RPBE at r²SCAN's lattice gives the oxygen–oxygen complex (O_i–O_i) in cubic Y2O3 (space group No. 206) (charge 0, C1 symmetry, local vibrational mode: the 2nd highest of 2, mainly a stretch of O-O) (remark: its lab check passed, but had no case like this) a harmonic wavenumber ν̃ of 876 1/cm.